Calculated properties

orthorhombic Y$_2$BaSe$_4$ in Cmcm; HSE06; theoretical min. direct gap 2.07 eV; theoretical E$_g$^SOC 1.62 eV; theoretical direct gap E$_g$,dir with spin-orbit coupling included 2.03 eV
tetragonal Al$_8$FeY$_2$ in P4/mmm; r2SCAN; ρλ figure of merit along the worst transport axis 27.6 ×10⁻¹⁶ Ω m²
LiBaPt2Sn2 in P-3m1; r2SCAN; reflectance at 450 nm 42 %; reflectance at 550 nm 59 %; reflectance at 633 nm 59 %; reflectance at 650 nm 57 %
SrNiIO6 in C2, No. 5; r2SCAN; mean Bader charge on strontium atoms 1.72 e; mean Bader charge on nickel atoms 1.47 e; mean Bader charge on iodine atoms 3.61 e; mean Bader charge on oxygen atoms -1.13 e